DFT results

ilmenite-type MnGeO3 (R-3)
functional: AM05
calculated smallest direct gap: 1.200 eV

AgCl6InTc (#146)
functional: optB88-vdW
energy of formation: -0.95 eV per atom

As5In6P (#6)
functional: PBEsol
energy of formation: -0.20 eV per atom

niobium(IV) oxide (NbO2), two-dimensional (2D) nanosheet
functional: PBE
lattice constant a: 2.976 Å
mean distance to the nearest neighbour: 2.082 Å
height between the outermost atoms: 2.354 Å
shortest distance from Nb to its first shell of neighbours: 2.082 Å
longest distance from Nb to its first shell of neighbours: 2.082 Å

lithium osmate (LiOsO3) (#167)
functional: PBE
density of states within about 0.2 eV of the Fermi level: 0.532 states/eV per atom

Al5NiTa2Ti2 (#99)
functional: PET-OMat-S (machine-learned potential)
volume: 15.6 Å³ per atom

CGe5Si6 (#156), +1.5% equibiaxial strain in (0001)
functional: GFN1-xTB (tight binding)
density of states within about 0.4 eV of the Fermi level: 0.097 states/eV per atom
energy relative to the unstrained cell: 5.402 meV/atom
mean in-plane stress, positive in tension: 2.698 GPa

In8Te3Se3S2 (Pm)
functional: HSE06@PBE
calculated smallest direct gap: 0.830 eV

lead sulphite (PbSO3) (#11)
functional: r2SCAN
energy of formation: -1.41 eV per atom
expt.: PbSO3 (phase not stated): formation enthalpy = -669.9 kJ/mol (298 K)

Pt (Im-3m)
functional: WC
mean Fermi velocity: 6.600 10⁵ m/s

ordered Sn0.25Si0.75 (#166)
functional: r2SCAN
density of states within about 0.2 eV of the Fermi level: 0.482 states/eV per atom
mean Fermi velocity: 8.442 10⁵ m/s

ordered CdS0.5Se0.5 (#115), +3% equibiaxial strain in (001)
functional: HSE06@PBE
calculated smallest direct gap: 1.506 eV

Co3W (#47), FM
functional: PBE
net moment: 0.57 μB per atom

CrF7FeTl2 (#74)
functional: PBE+U
net moment: 0.64 μB per atom

B2Ga2N3P (#25), under 2 GPa
functional: r2SCAN
remark: doubtful
hole mass (harmonic mean over directions): 1.151 m_e

ordered In0.25Ga0.25Al0.5As0.5Sb0.5 (#9)
functional: PBE
energy of formation: -0.24 eV per atom

Au2TlY (#225)
functional: PBEsol
lowest optical phonon at the zone centre (negative if imaginary): 69.56 cm⁻¹

ordered In0.6Al0.4P0.4As0.6 (#160)
functional: PBEsol
hole mass (harmonic mean over directions): 0.147 m_e

CaMg2Pb (#123)
functional: WC
calculated band gap: 0.00 eV

Na2O6SnTe (#148)
functional: r2SCAN
mean electron mass: 0.48 electron masses

Sr2HfTiO6 (Amm2), +1% biaxial strain in the (001) plane
functional: PBEsol
remark: doubtful
hole mass (harmonic mean over directions): 1.345 m_e

ordered In0.6Ga0.4P (#160)
functional: PBEsol
hole mass (harmonic mean over directions): 0.152 m_e

FeNd2O6Sc (#123), constrained to the La2FeScO6 lattice
functional: PBEsol
remark: doubtful
largest spin moment on one atom: 3.048 μB

B2NP (#160), -2% equibiaxial strain in (0001)
functional: PBE
strain normal to the (0001) plane: 0.517 %

CrMnO6Y2 (#187), +1.2% equibiaxial strain in (10-10)
functional: MACE-MPA-0 (machine-learned potential)
energy relative to the unstrained cell: 2.437 meV/atom
mean in-plane stress, positive in tension: 2.469 GPa

ordered ZnS0.4Te0.6 (#160), -2.25% strain applied along the [1-100] axis
functional: PET-OMAD-S (machine-learned potential)
volume: 24.1 Å³ per atom

YLuAl2O6 (P-3m1), -0.8% biaxial strain in the (0001) plane
functional: PW91
calculated band gap: 3.57 eV

ordered Sn0.75Si0.25 (#156)
functional: PBE
density of states within about 0.2 eV of the Fermi level: 0.095 states/eV per atom

ordered W0.75Mo0.25Se1.75Te0.25 (#8), [001], [010] shear strain component = +3.38%
functional: rVV10
mean distance to the nearest neighbour: 2.578 Å
shortest distance from Se to its first shell of neighbours: 2.557 Å
longest distance from Se to its first shell of neighbours: 2.595 Å

ordered Ga0.5Al0.5Sb (#160), (0001) biaxial strain, ε∥ = +2%, ε⊥ = 0
functional: LDA
lowest optical phonon at the zone centre (negative if imaginary): 48.37 cm⁻¹

IMgPZn (#156)
functional: PET-OMat-S (machine-learned potential)
remark: without LO-TO splitting
top optical phonon: 370 cm⁻¹

titanium disulphide (TiS2) (#164), constrained to the SnS2 lattice
functional: vdW-DF-C09
elastic constant C44: 9.65 GPa
Poisson's ratio (Hill average): -0.024